1. ZrHfCl₄Br₄ (#3): PET-MAD-S 1.6+D3(BJ) (machine-learned potential) formation energy per atom -1.99 eV/atom
2. Nb4MnRuIr6 (C2/m): PET-OMat-S (machine-learned potential) formation energy per atom -0.49 eV/atom
3. WNb₂Ge₂ (#127): DFT (LDA) formation energy per atom -0.26 eV/atom
4. TiSrSb₂ (#166): DFT (r2SCAN) formation energy per atom -0.81 eV/atom
5. Cu₄CaSbAs (#65): hybrid DFT (HSE06) (remark: doubtful: it includes the strain energy of another functional's geometry) formation energy per atom -0.39 eV/atom
6. Sc₄Sb₄SeS₃ (#107): DFT (PBEsol) formation energy per atom -1.12 eV/atom
7. Ag2HgSnS3Te (Cm): hybrid DFT (HSE06) formation energy per atom -0.28 eV/atom
8. Ca3Sn2O7 (Cmc21): DFT (LDA) (remark: doubtful: it includes the strain energy of another functional's geometry) formation energy per atom -2.78 eV/atom
9. Nb₂Ta₂Li₃CsS₁₂ (#12): TM (remark: doubtful: it includes the strain energy of another functional's geometry) formation energy per atom -1.03 eV/atom
10. Ru₃Co₂Ir₄ (#71): PET-OMat-S (machine-learned potential) formation energy per atom 0.03 eV/atom
11. Al2AsBi (I-42d): PET-OMAD-S (machine-learned potential) formation energy per atom -0.13 eV/atom
12. Bi2S3 (R-3c): hybrid DFT (HSE06) formation energy per atom -0.32 eV/atom [experimental value: Bi2S3 (orthorhombic, Pnma): formation enthalpy -143.1 kJ/mol (298 K)]